ordered In$_{0.5}$Ga$_{0.5}$Te, sheet by r2SCAN meta-GGA → mean NN distance 2.644 Å, vertical height h between the lowest and highest atoms 5.263 Å, cell length a 7.285 Å, mean Ga–neighbor distance (4 nearest neighbors) 2.661 Å, mean In–neighbor distance (4 nearest neighbors) 2.798 Å
Cu (Fm-3m), (111) surface, 6.2 Å film by DFT (PBEsol) → mean NN distance 2.498 Å, separation of the film's two opposite outermost atomic planes 4.064 Å, shortest nearest-neighbor distance 2.498 Å
MoPt$_{2}$ (Immm, no. 71), (001) face, 16.5 Å film by DFT (PBEsol) → mean NN distance 2.696 Å, separation of the film's two opposite outermost atomic planes 14.95 Å, shortest nearest-neighbor distance 2.667 Å
ReSSe (P$\bar{3}$m1, no. 164), sheet, 4 layers by PBE+D3(BJ) → mean NN distance 2.437 Å, vertical height h between the lowest and highest atoms 22.53 Å, mean layer spacing 6.331 Å
Al, (001) film, about 10 Å thick, with In for the outermost Al by DFT (PBEsol) → mean NN distance 2.817 Å, vertical height h between the lowest and highest atoms 8.716 Å, first-neighbor distance from a substitutional site to the film's host atoms 3.131 Å
InTaS2Se2 (P21/c), (001) surface, 12.7 Å film by DFT (PBEsol) → mean NN distance 2.474 Å, separation of the film's two opposite outermost atomic planes 12.47 Å, shortest nearest-neighbor distance 2.368 Å
Cu2Sb-type MnAlGe, (001) face, 17.5 Å film by DFT (PBEsol) → mean NN distance 2.539 Å, separation of the film's two opposite outermost atomic planes 15.33 Å, shortest nearest-neighbor distance 2.507 Å
Pb2SeTe (R-3m), (11-20) surface, 6.7 Å film by DFT (PBEsol) → mean NN distance 3.021 Å, separation of the film's two opposite outermost atomic planes 4.530 Å, shortest nearest-neighbor distance 2.961 Å
Zr$_{4}$CN$_{3}$ (C2/m, no. 12), (010) face, 4.9 Å film by DFT (PBEsol) → mean NN distance 2.214 Å, separation of the film's two opposite outermost atomic planes 3.314 Å, shortest nearest-neighbor distance 2.184 Å
Ag$_{2}$InN$_{2}$I (I$\bar{4}$m2, no. 119), (100) face, 8.5 Å film by DFT (PBEsol) → mean NN distance 2.276 Å, separation of the film's two opposite outermost atomic planes 7.162 Å, shortest nearest-neighbor distance 2.052 Å
AlInO$_{3}$ (R3c, no. 161), (11$\bar{2}$0) face, 7.8 Å film by DFT (PBE) → mean NN distance 1.914 Å, separation of the film's two opposite outermost atomic planes 7.104 Å, shortest nearest-neighbor distance 1.811 Å
CdMnTe2 (P-3m1), (11-20) surface, 8.1 Å film by DFT-LDA → mean NN distance 2.790 Å, separation of the film's two opposite outermost atomic planes 7.506 Å, shortest nearest-neighbor distance 2.757 Å
IrNiGe$_{2}$ (Pmn2$_{1}$, no. 31), (100) face, 3.6 Å film by DFT (PBE) → mean NN distance 2.417 Å, separation of the film's two opposite outermost atomic planes 2.592 Å, shortest nearest-neighbor distance 2.417 Å
TiSSe (R3m, no. 160), sheet, 3 layers by PBE+D3(BJ) → mean NN distance 2.468 Å, vertical height h between the lowest and highest atoms 15.10 Å, mean layer spacing 5.989 Å
Ta2C, (10-10) film, about 8 Å thick, with W for the outermost Ta by DFT (PBEsol) → mean NN distance 2.117 Å, vertical height h between the lowest and highest atoms 6.386 Å, first-neighbor distance from a substitutional site to the film's host atoms 2.037 Å
Ga$_{3}$AsSb$_{2}$ (P3m1, no. 156), (11$\bar{2}$0) face, 8.5 Å film by DFT (PBEsol) → mean NN distance 2.546 Å, separation of the film's two opposite outermost atomic planes 7.151 Å, shortest nearest-neighbor distance 2.440 Å
CuP2 (P21/c), (001) surface, 3.4 Å film by DFT (PBEsol) → mean NN distance 2.168 Å, separation of the film's two opposite outermost atomic planes 2.371 Å, shortest nearest-neighbor distance 2.117 Å
θ-TaN (P$\bar{6}$m2, no. 187), (11$\bar{2}$0) face, 10.2 Å film by DFT (PBEsol) → mean NN distance 2.156 Å, separation of the film's two opposite outermost atomic planes 8.603 Å, shortest nearest-neighbor distance 2.050 Å
TiVSi4 (Amm2), (010) surface, 3.5 Å film by DFT (PBE) → mean NN distance 2.450 Å, separation of the film's two opposite outermost atomic planes 2.993 Å, shortest nearest-neighbor distance 2.367 Å
ZrTiW$_{2}$N$_{2}$ (Amm2, no. 38), (010) face, 3.5 Å film by DFT (PBE) → mean NN distance 2.051 Å, separation of the film's two opposite outermost atomic planes 2.594 Å, shortest nearest-neighbor distance 2.003 Å
ordered HgS$_{0.6}$Te$_{0.4}$ (R3m, no. 160), (11$\bar{2}$0) face, 4.4 Å film by r2SCAN meta-GGA → mean NN distance 2.520 Å, separation of the film's two opposite outermost atomic planes 3.114 Å, shortest nearest-neighbor distance 2.452 Å
Sr$_{4}$As$_{2}$O (I4/mmm, no. 139), (100) face, 7.3 Å film by DFT (PBE) → mean NN distance 2.753 Å, separation of the film's two opposite outermost atomic planes 5.355 Å, shortest nearest-neighbor distance 2.436 Å
NbRu$_{3}$Al$_{2}$ (P$\bar{3}$m1, no. 164), (10$\bar{1}$0) face, 11.3 Å film by DFT (PBE) → mean NN distance 2.588 Å, separation of the film's two opposite outermost atomic planes 9.791 Å, shortest nearest-neighbor distance 2.552 Å
SnSTe (Pm, no. 6), sheet, 1 layer by PBE+D3(BJ) → mean NN distance 2.724 Å, vertical height h between the lowest and highest atoms 9.744 Å, cell length a 3.835 Å, lattice parameter b 6.726 Å